Calculated properties

[r²SCAN+rVV10] a shorted capacitor of polar (Pca21) Hf0.5Zr0.5O2 (001) on Ti-ended TiN(111) and under Au(111), 8 cation planes thick, ordered alloy, rock-salt TiN and fcc Au strained to fit the film, abrupt single-domain model, polarization counted from cubic fluorite, polarized toward the top interface, at the interface that the polarization points away from (remark: not checked against measurements; an electrode reconstructed): area-normalised count of contacts from film hafnium to electrode titanium = 13.9 per nm², smallest interatomic separation between film-side Hf and electrode-side Ti = 2.99 Å, average Hf–Ti contact length (Hf in the film, Ti in the electrode) = 3.50 Å